First-principles data

With PET-OMat-S (machine-learned potential), we obtain for Ag4Zn2Ge (Cmmm) a bulk modulus of 77 GPa.
With MACE-MPA-0 (machine-learned potential), we obtain for NaAcPb2S4 (I4/mmm) a bulk modulus of 49 GPa.
Calculations on tetragonal BeCd<sub>4</sub>Se<sub>5</sub> (I-4, no. 82) with DFT (PBEsol) yield a bulk modulus of 56 GPa.
Calculations on orthorhombic RuP<sub>4</sub> (C222<sub>1</sub>, no. 20) with DFT (PBEsol) yield a bulk modulus of 164 GPa.
Calculations on monoclinic MgMoO<sub>4</sub> (P2<sub>1</sub>/c, no. 14) with DFT (PBEsol) yield a bulk modulus of 13 GPa.
With SevenNet-l3i5 (machine-learned potential), we obtain for rhombohedral Zn<sub>2</sub>BiS (R-3m, no. 166) a bulk modulus of 54 GPa.
With PET-MAD-S 1.6 (machine-learned potential), we obtain for cubic SrCaPtZn (F-43m, no. 216) a bulk modulus of 49 GPa.
Calculations on cubic RuCuGaAl (F-43m, no. 216) with DFT (PBEsol) yield a bulk modulus of 177 GPa.
With PET-OMat-S (machine-learned potential), we obtain for trigonal GaAl<sub>5</sub>P<sub>5</sub>Sb (P3m1, no. 156) a bulk modulus of 72 GPa.
Calculations on cubic LiHfRhSn (F-43m, no. 216) with DFT (PBEsol) yield a bulk modulus of 142 GPa.
With DFT (PBEsol), we obtain for cubic Sc<sub>3</sub>BSn (Pm-3m, no. 221) a bulk modulus of 89 GPa.
With DFT (PBEsol), we obtain for trigonal ordered Mg<sub>0.5</sub>Cd<sub>0.25</sub>Zn<sub>0.25</sub>S (P3m1, no. 156) a bulk modulus of 62 GPa.
Calculations on trigonal ordered Cd<sub>0.25</sub>Zn<sub>0.75</sub>Se<sub>0.75</sub>Te<sub>0.25</sub> (P3m1, no. 156) with optPBE-vdW yield a bulk modulus of 47 GPa.
With DFT (LDA), we obtain for orthorhombic ordered LiBa<sub>0.5</sub>Sr<sub>0.5</sub>P (Imm2, no. 44) a bulk modulus of 49 GPa.
Calculations on tetragonal CdGeSe<sub>2</sub> (P4/mmm, no. 123) with vdW-DF2 yield a bulk modulus of 49 GPa.
Calculations on Zr3Zn (Pmmm) with hybrid DFT (HSE06) yield a bulk modulus of 85 GPa.
Calculations on monoclinic Ba<sub>6</sub>Sn<sub>2</sub>PbGe<sub>3</sub> (C2, no. 5) with DFT (PBEsol) yield a bulk modulus of 32 GPa.
With DFT (PBEsol), we obtain for orthorhombic V<sub>5</sub>Pd (Cmmm, no. 65) a bulk modulus of 207 GPa.
With DFT (PBEsol), we obtain for tetragonal ordered Ta<sub>2</sub>W<sub>0.5</sub>Mo<sub>0.5</sub> (P4/mmm, no. 123) a bulk modulus of 233 GPa.
With PET-OMat-S (machine-learned potential), we obtain for HfMoSi (Ima2) a bulk modulus of 172 GPa.
With DFT (PBEsol), we obtain for tetragonal TaW (P4/nmm, no. 129) a bulk modulus of 262 GPa.
With SevenNet-l3i5+D3(BJ) (machine-learned potential), we obtain for RbGaSbH (P3m1) a bulk modulus of 27 GPa.
With hybrid DFT (HSE06), we obtain for tetragonal ordered K<sub>0.5</sub>Na<sub>0.5</sub>MgBi (P4mm, no. 99) a bulk modulus of 22 GPa.
Calculations on LiCdGaTe3 (Cm) with DFT (PBEsol) yield a bulk modulus of 32 GPa.
Calculations on Lu4S2TeSeH4 (C2/m) with PET-OMAD-S (machine-learned potential) yield a bulk modulus of 83 GPa.
With DFT (PBEsol), we obtain for tetragonal Mg<sub>2</sub>HgO<sub>3</sub> (I4/mmm, no. 139) a bulk modulus of 144 GPa.
Calculations on rhombohedral Sc<sub>2</sub>Se<sub>3</sub> (R-3, no. 148) with PET-OMat-S (machine-learned potential) yield a bulk modulus of 48 GPa.
Calculations on hexagonal SrAgSn (P6<sub>3</sub>/mmc, no. 194) with MACE-MPA-0 (machine-learned potential) yield a bulk modulus of 32 GPa.
Calculations on rhombohedral CdIn<sub>4</sub>Sb<sub>4</sub>S (R3m, no. 160) with PET-OMAD-S (machine-learned potential) yield a bulk modulus of 41 GPa.
With DFT (PBEsol), we obtain for orthorhombic TiAgZnGa (Pmmm, no. 47) a bulk modulus of 119 GPa.
Calculations on monoclinic Pb<sub>2</sub>CdSeS<sub>2</sub> (C2/c, no. 15) with SevenNet-0 (machine-learned potential) yield a bulk modulus of 51 GPa.
With DFT (PBEsol), we obtain for orthorhombic Nb<sub>4</sub>Cu (Fmmm, no. 69) a bulk modulus of 178 GPa.